{"formula": "isolated slab with 6 metal-atom layers built from bulk ferroelectric Pca21 Hf0.5Zr0.5O2 in the (100) orientation", "case": "polar axis c, Hf and Zr in alternate planes, with 2 H2O taken up on each face per 26 Å² cell", "xc": "one-shot HSE06 on r2SCAN+rVV10 orbitals and geometries", "remark": "not checked against measurements; sensitive to the arrangement of H; the k-mesh can miss a band edge", "E_vac − E_CBM at the negative polar face [eV]": 1.48}
{"formula": "a free-standing (010) film of 6 cation layers cut from brookite (Pbca) TiO2", "case": "indexed on a 9.2 × 5.4 × 5.1 Å cell, with 2 H2O taken up on each face per 47 Å² cell", "xc": "one-shot HSE06 on r2SCAN+rVV10 orbitals and geometries", "remark": "not checked against measurements; sensitive to the arrangement of H; one-shot gaps come out too wide in this compound; the k-mesh can miss a band edge", "EA (average of both surfaces) [eV]": 3.36, "calculated band gap E_g (counting any surface states) [eV]": 4.57}
{"formula": "a free-standing (-101) film of 8 cation layers cut from monoclinic (P21/c) ZrO2", "case": "with 3 NH3 taken up on each face per 35 Å² cell", "xc": "r2SCAN+rVV10", "remark": "not checked against measurements; sensitive to the arrangement of H; the k-mesh can miss a band edge", "electron affinity from the bulk CBM, averaged over both surfaces [eV]": 0.21}